DFT results

SOGGA11 predicts that Ga6Co3RuFe2 [C2/m] has a volume of 12.8 Å³/atom.
r2SCAN predicts that gallium(III) nitride (GaN) [P42/mnm] (at 12 GPa) has a calculated E_gap of 2.65 eV. Experiment gives GaN (hexagonal (C6v)) at ambient pressure a band gap of 3.5 eV (single crystal, direct).
r2SCAN gives ZrHgAg2Te4 [I-42m] a calculated smallest direct gap of 0.646 eV.
r2SCAN+rVV10 gives GaSb3Se3Te3 [Pm] (remark: without LO-TO splitting) an ω_max(Γ) of 213 1/cm.
r2SCAN gives GaAl3AsSb3 [P3m1] (+2.4% uniaxial strain along [0001]) a lowest zone-centre optic mode frequency (negative when imaginary) of 45.61 1/cm.
PBEsol predicts that ordered V2Ga0.5Al0.5N [P-6m2] has a bulk elastic modulus of 188 GPa.
PBEsol predicts that Zn2Ni3Fe3C2 [Fmmm] has a density of states within about 0.4 eV of the Fermi energy of 0.742 states/eV per atom, a spin polarisation near the Fermi level of -29.61 %, a polycrystalline shear modulus in the Voigt-Reuss-Hill approximation of 101.7 GPa, a polycrystalline Young's modulus (Hill) of 264.9 GPa, a highest Gamma-point phonon wavenumber of the calculated cell of 828.8 1/cm and a max. atomic spin moment ms of 1.427 μB.
r2SCAN+rVV10 gives ordered In0.5Ga0.5P0.25Sb0.75 [P3m1] (+0.8% uniaxial strain along [0001]) a volume of 29.5 Å³/atom.